Calculated properties

1. Mg1 O3 Zn2 (No. 71), (001)-oriented surface, d_slab = 13.5 Å: GGA-PBEsol ionization energy 5.80 eV
2. GeSb2Se2Te2 (R3m), sheet, 1 layer: r²SCAN (remark: doubtful) ionization energy 4.46 eV
3. SbPbAsO6 (P312), (11-20) surface, 5.2 Å film: HSE06@PBE ionization energy 7.85 eV
4. O3 Sn1 Zn1 (No. 12), (001)-oriented surface, d_slab = 6.0 Å: HSE06@PBE ionization energy 8.91 eV
5. B1 In1 P1 Sb1 (No. 156), (11-20)-oriented surface, d_slab = 7.8 Å: GGA-PBEsol ionization energy 4.75 eV
6. zinc-blende CdSe, (110)-oriented surface, d_slab = 10.7 Å: PBE+D3(BJ) ionization energy 5.61 eV; vs experimental value: CdSe (phase not stated): ionisation energy = 6.62 eV (single crystal, (110) face, 1x1 surface)
7. Sb1 Sc1 Se1 Te2, 2D form: GGA-PBE (remark: doubtful) ionization energy 3.61 eV
8. α-Li2O, (111)-oriented surface, d_slab = 13.2 Å: GGA-PBEsol ionization energy 3.97 eV